(021)-oriented Ag2Mg2Li surface (space group No. 63)
functional: DFT (r2SCAN)
surface formation energy: 0.9 J m-2

(310)-oriented Cd3Mg12CaTe16 surface (space group No. 217)
functional: DFT (r2SCAN)
surface formation energy: 0.6 J m-2